Computed values

orthorhombic CrGaS2Br2 (No. 25) was studied in rev-vdW-DF2, where its B_0 equals 29 GPa.

Within DFT (PBEsol), orthorhombic ordered Mg0.75Zn0.25F2 (No. 71) is found to have a B_0 of 101 GPa.

tetragonal Ag2AlGaTe4 (silver aluminum gallium telluride) (No. 82) was studied in WC, where its B_0 equals 52 GPa.

Within PET-OMat-S (machine-learned potential), tetragonal IrPd2NiGe2 (iridium palladium nickel germanide) (No. 129) is found to have a B_0 of 159 GPa.

monoclinic Ga-Al-Zn compound Ga4Al3Zn (No. 8) was studied in PET-MAD-S 1.6 (machine-learned potential), where its B_0 equals 67 GPa.

tetragonal TiNbCN (No. 119) was studied in PET-MAD-S 1.6 (machine-learned potential), where its B_0 equals 253 GPa.

tetragonal Cs2Pb2I5Br (No. 139) was studied in PET-OMAD-S+D3(BJ) (machine-learned potential), where its B_0 equals 19 GPa.

Within PET-OMat-S (machine-learned potential), tetragonal ordered InP0.8Sb0.2 (No. 119) is found to have a B_0 of 52 GPa.